When Ni2CoAl (F-43m) is calculated with DFT-r2SCAN, the lightness (L*) is 80, the color coordinate a* is 5, the color parameter b* is 4 and the chroma C* is 6.